We ran r2SCAN meta-GGA on the (010) face of strontium copper indium selenide (SrCuInSe$_{3}$) in P2$_{1}$/m (d$_{slab}$ = 10.1 Å) and found that its electron affinity χ is 3.8 eV.
We ran DFT (PBEsol) on Sc$_{8}$AlInSe$_{2}$S$_{4}$ in C2/m and found that its average DOS within approximately ±0.4 eV of the Fermi level is 0.491 states/eV per atom, its G$_{H}$ is 45.20 GPa, its polycrystalline Young's modulus (Hill) is 116.0 GPa, its mixing energy relative to Sc$_{4}$InSeS$_{2}$ and Sc$_{4}$AlSeS$_{2}$ in the P2/m structure is 2.069 meV per atom, its Poisson's ratio (Hill) is 0.283 and its longitudinal wave velocity of the polycrystalline aggregate is 5.893 km/s.
In the lab, YMn2Ge2 (I4/mmm) shows an ordered moment of 2.95 μB (for Mn). When YMn2Ge2 in I4/mmm is calculated with BEEF-vdW, the average DOS within approximately ±0.2 eV of the Fermi level is 0.568 states/eV per atom, the near-E$_{F}$ spin polarization is -28.06 % and the maximum site-projected spin moment is 2.089 μB.
When SrCa4O5 in C2/m is calculated with rigid-ion Morse (force field) (remark: without LO-TO splitting), the maximum zone-center phonon frequency (no LO-TO splitting) is 531 cm-1.
When the (11-20) surface of PtCu2Al2 in P3m1 (6.1 Å film) is calculated with r²SCAN+SOC, the WF is 4.7 eV.
When a (0001) slab of Mg$_{2}$CuAl intermetallic (film thickness ~13 Å, plane indexed on the ordered lattice) is calculated with r2SCAN meta-GGA (remark: doubtful), the WF is 2.8 eV.
We ran r2SCAN meta-GGA on La2PdNiCu in P21/m and found that its average DOS within approximately ±0.2 eV of the Fermi level is 0.674 states/eV per atom, its G$_{H}$ is 14.89 GPa, its polycrystalline Young's modulus (Hill) is 41.01 GPa, its Poisson's ratio (Hill) is 0.377, its longitudinal wave velocity of the polycrystalline aggregate is 3.131 km/s and its speed of sound (shear waves, polycrystal) is 1.391 km/s.
When a sheet of Ti2Sn3S6Se4 in C2/m (2 layers) is calculated with HSE03, the computed band gap E$_{g}$ is 0.0 eV.
When MoNi$_{2}$Zn intermetallic in P4/mmm is calculated with DFT (PBEsol), the average DOS within approximately ±0.2 eV of the Fermi level is 0.725 states/eV per atom, the average Fermi velocity is 3.536 10⁵ m/s, the G$_{H}$ is 98.23 GPa, the polycrystalline Young's modulus (Hill) is 255.0 GPa, the C11 is 365.1 GPa and the C12 is 111.0 GPa.
We ran r²SCAN+D3(BJ)-ATM on the point defect Cu$_{\mathrm{Ti}}$[0] in Ti$_{2}$Cu$_{3}$Al$_{3}$ intermetallic in Pmmm (relative to the pure elements, supercell of 32 atoms) and found that its E$_{form}$ is 1.0 eV.
We ran HSE06 hybrid DFT on Li2Ba2SbBi in P-6m2 and found that its computed largest spacing between adjacent energy levels near the Fermi level is 1.185 eV and its computed energy gap between occupied and unoccupied states is 1.185 eV.
When TiPd$_{3}$ intermetallic in I4/mmm is calculated with rMS-RPBEl, the average DOS within approximately ±0.4 eV of the Fermi level is 0.618 states/eV per atom.
We ran optB88-vdW on the (110) face of Y$_{3}$PdAg$_{2}$ intermetallic in P4/mmm (d$_{slab}$ = 5.0 Å) (remark: doubtful: it includes the strain energy of another functional's geometry) and found that its E$_{surf}$ is 1.1 J m⁻².
We ran TM on the (10-10) surface of Ca2Zn3Al in P63/mmc (14.5 Å film) (remark: doubtful) and found that its average DOS within approximately ±0.2 eV of the Fermi level is 0.374 states/eV per atom.
When the point defect V$_{\mathrm{S}}$[0] (site 4 of 10) in tantalum niobium molybdenum sulfide (Ta$_{3}$NbMoS$_{10}$) in R3m (relative to the pure elements, supercell of 45 atoms) is calculated with mBEEF (remark: doubtful: it includes the strain energy of another functional's geometry), the E$_{form}$ is 2.1 eV.
When the point defect V$_{\mathrm{Ga}}$[0] in SrGa$_{2}$S$_{2}$Se$_{2}$ in Cccm (42-atom supercell) is calculated with HSE06 hybrid DFT, the computed largest spacing between adjacent energy levels near the Fermi level is 1.339 eV, the computed energy gap between occupied and unoccupied states is 0.561 eV, the net spin magnetisation per cell is 1 μB and the maximum site-projected spin moment is 0.373 μB.